InAu3 (Fm-3m)
functional: PBEsol
remark: doubtful: the cell and its end members may not have kept one structure
ΔE_mix vs. Im-3m Au and Im-3m In: -119.0 meV per atom